{"compound": "β-ZrF₄ (100) surface", "system": "reaction ZrI4* → Zr vacancy + ZrI4(g) at a top Zr atom (originally bonded to 6 F), periodic surface cell, 1.54 nm² in area", "method": "r²SCAN+rVV10", "remark": "not checked against measurements", "desorption energy of the etch product [eV]": 1.38}
{"compound": "amorphous HfF4", "system": "reaction Hf(CO)* + 4 F* → Hf vacancy + HfF4(CO)(g) at a top Hf atom (originally bonded to 6 F), 1.39 nm² cell", "method": "ωB97M-V//r²SCAN+rVV10", "remark": "not checked against measurements; one site of one small amorphous model", "desorption energy of the etch product [eV]": 3.22}
{"compound": "bare wurtzite ZnO(10-10)", "system": "reaction ZnCl2(THF)* + 2 H* (on O) → Zn vacancy holding 2 H + ZnCl2(THF)(g) at a top Zn atom (originally bonded to 3 O), 1.34 nm² cell", "method": "r²SCAN+rVV10", "remark": "not checked against measurements; a state may be metastable", "desorption energy of the etch product [eV]": 3.28}
{"compound": "Cl-covered monoclinic HfO₂(1̄11), 9.2 Cl atoms/nm²", "system": "reaction Hf(CH3CN)* + 4 Cl* → Hf vacancy + HfCl4(CH3CN)(g) at a top Hf atom (originally bonded to 4 O and 3 Cl), periodic surface cell, 1.31 nm² in area", "method": "rev-vdW-DF2//r²SCAN+rVV10", "remark": "not checked against measurements; includes the strain of a crowded layer; may include a rearrangement of the surface", "desorption energy of the etch product [eV]": 1.72}
{"compound": "LaCl3(10-10)", "system": "reaction La(hfac)3* → La vacancy + La(hfac)3(g) at a top La atom (originally bonded to 8 Cl), 1.96 nm² cell", "method": "ωB97M-V//r²SCAN+rVV10", "remark": "not checked against measurements; a state may be metastable", "desorption energy of the etch product [eV]": 4.31}
{"compound": "a-Al₂O₃ with 7.2 F/nm²", "system": "reaction AlBr2* + F* → Al vacancy + AlFBr2(g) at a top Al atom (originally bonded to 2 O and 2 F), periodic surface cell, 1.11 nm² in area", "method": "ωB97M-V//r²SCAN+rVV10", "remark": "not checked against measurements; a state may be metastable; one patch of a glass that a learned potential made; the surface is metastable, as it has a lower form", "desorption energy of the etch product [eV]": 3.03}
{"compound": "amorphous AlF₃ model", "system": "reaction Al(C2H5)3* → Al vacancy + Al(C2H5)3(g) at a top Al atom (originally bonded to 5 F), periodic surface cell, 1.39 nm² in area", "method": "ωB97M-V//r²SCAN+rVV10", "remark": "not checked against measurements; a state may be metastable; one site of one small amorphous model", "desorption energy of the etch product [eV]": 2.15}
{"compound": "bare bixbyite-type In₂O₃(111)", "system": "reaction InCl3(NH3)2* + 3 H* (on O) → In vacancy holding 3 H + InCl3(NH3)2(g) at a top In atom (originally bonded to 5 O), periodic surface cell, 1.78 nm² in area", "method": "rev-vdW-DF2//r²SCAN+rVV10", "remark": "not checked against measurements", "desorption energy of the etch product [eV]": 2.77}